First-principles data

LDA+U run on C4H16Cl4FeN2 (No. 14), at 1 GPa finished: net magnetization = 0.15 μ_B/atom
HSE12 run on MnGe3Te4 (No. 166) finished: net magnetization = 0.62 μ_B/atom